single-layer WSe$_2$ channel with an amorphous Hf$_{0.9}$Al$_{0.1}$O$_{1.95}$ dielectric | dielectric-dependent PBE0 (remark: a learned potential made the glass; this method failed its lab check) | calculated E$_g$,ins: 6.067 eV